DFT results

[SOGGA] Al5CoFe4 in #123, neutral aluminum vacancy (site 2 of 3), 40-atom cell, from the pure elements (remark: doubtful: it includes the strain energy of another functional's geometry): defect formation energy = 4.1 eV
[r2SCAN] Fe3V2Ge in #194, neutral vanadium vacancy, 36-atom cell, from the pure elements (remark: doubtful): defect formation energy = 2.2 eV
[r2SCAN] InRh2Mg in #123, neutral indium antisite on the rhodium site, 32-atom cell, from the pure elements: defect formation energy = 1.3 eV
[LDA] BiZr in #198, neutral nitrogen interstitial defect, 32-atom cell, Zr-rich (remark: doubtful: it includes the strain energy of another functional's geometry): defect formation energy = -1.8 eV
[PBEsol] Ga6NAs4Sb in #8, neutral arsenic vacancy (site 2 of 4), 36-atom cell, from the pure elements: defect formation energy = 1.5 eV
[HSE06] PdIr3Ca2Ge4 in #115, neutral interstitial germanium, 30-atom cell, from the pure elements (remark: doubtful: it includes the strain energy of another functional's geometry): defect formation energy = 2.0 eV
[PBEsol] In8RhCa2 in #123, neutral indium vacancy (site 1 of 3), 33-atom cell, from the pure elements: defect formation energy = 0.9 eV
[r2SCAN] Hf2CSn in #160, neutral hafnium vacancy (site 1 of 2), 28-atom cell, from the pure elements: defect formation energy = 4.1 eV
[PBEsol] Pt2CaO4 in #131, neutral nitrogen interstitial defect, 28-atom cell, from the pure elements: defect formation energy = 2.3 eV
[r2SCAN+D3(BJ)-ATM] SnN2 in Pa-3, neutral H interstitial, 24-atom cell, Sn-rich: defect formation energy = 2.9 eV
[HSE06] cubic rubidium hexafluorotitanate in #225, neutral oxygen interstitial defect, 36-atom cell, from the pure elements (remark: doubtful: it includes the strain energy of another functional's geometry): defect formation energy = 2.8 eV
[SOGGA11] SnSi2N4 in #9, neutral tin vacancy, 28-atom cell, from the pure elements: defect formation energy = 7.6 eV